When the band of the symmetric N-C stretch of CH3 bonded to N (mixed with the rock of CH3 bonded to N; 2 modes per cell) at the reacting site after the step O-H* + HfCp(NMe2)3 → O-Hf(C5H5)(NMe2)2* + HNMe2 on hydroxylated α-cristobalite SiO$_{2}$(101) (single silanols, 4.9 OH/nm²) (1.6 nm² supercell) is calculated with PBEsol (remark: not checked against measurements; the product may have lower forms; rough, from few k-points), the infrared intensity (per cell, summed over both in-plane directions) is 95 km/mol.
When the band of the Si-Br stretch of Br bonded to Si (mixed with the motion of the slab's own bonds; 8 modes per cell) on Br-passivated Si(100)-2×1 surface made up of Br–Si–Si–Br dimers (1.2 nm² supercell) is calculated with PBEsol (remark: not checked against measurements; less sure, as it couples to atoms that were held), the infrared intensity (per cell, field normal to the surface) is 47 km/mol.